DFT results

HSE run on HfZrO4 (#7), substitutional Ti on the Hf site (Ti_Hf), total magnetic moment 1 μB for q = -1 and 2 μB for q = -2 (remark: such energies were too low in their lab check) finished: E_opt (vertical), electron photoionization to the conduction band from charge -2 = 1.46 eV